First-principles data

Compound  Space group  Case  Method  Remark  Result
LiTaSe3  R3c  -  PBEsol  doubtful: the cells may differ in a second way, such as a distortion that only some of them made, so their differences needn't come from the stated change  minimum optical phonon frequency ω_min at the Γ point (imaginary modes negative) 45.11 1/cm; direction-averaged optical dielectric constant 21.19
CaScCu2Si2  P-3m1  at the lattice parameters of CaScCu2Ge2  PBEsol  -  minimum optical phonon frequency ω_min at the Γ point (imaginary modes negative) 94.11 1/cm
BaS2  Immm  -  MACE-MPA-0+D3(BJ) (machine-learned potential)  -  minimum optical phonon frequency ω_min at the Γ point (imaginary modes negative) 100.1 1/cm
CaGa2P2O7  R32  -  PBEsol  -  minimum optical phonon frequency ω_min at the Γ point (imaginary modes negative) 11.85 1/cm; direction-averaged optical dielectric constant 3.228; direction-averaged n(0) 1.797; optical birefringence (extraordinary minus ordinary) -0.078